First-principles data

[r2SCAN] PtCo2 (I4/mmm, tetragonal), neutral C(i), supercell of 27 atoms: density of states within about 0.4 eV of the Fermi energy = 0.837 states/eV per atom, spin polarization ratio near the Fermi energy = -60.93 %, total spin moment per cell = 35.26 Bohr magnetons, largest local magnetic moment (spin contribution) = 1.998 Bohr magnetons
[HSEsol] MoTiGe4 (F222, orthorhombic), (110)-oriented surface, 8.5 Å slab (remark: doubtful: it includes the strain energy of another functional's geometry): specific surface energy = 1.84 J/m²
[HSE06] AlTi4CNO (Imm2, orthorhombic) (remark: doubtful: it includes the strain energy of another functional's geometry): formation energy per atom = -1.58 eV atom⁻¹
[PBEsol] Sc2CuGa3 (P3m1): average volume per atom = 16.8 Å³/atom